| Formula | Symmetry | Case | Theory | Volume [Å³ per atom] |
|---|---|---|---|---|
| NaIrTe2 | P6_3/mmc | +1.5% biaxial strain in the (0001) plane | DFT-HSE06 | 26.4 |
| FeSi-type ruthenium monosilicide | P2_13 | +3% uniaxial strain along [001] | HISS | 12.8 |